Simulation summary

formula & space group & system & theory & result \\
\hline
cubic SrNbO3 & - & - & GGA-PBEsol & compression modulus 190 GPa \\
1T-NbS2 & P-3m1 & freestanding sheet, thickness of 2 layers & optB88-vdW & N(E) within ~0.2 eV of EF 0.593 states/eV per atom \\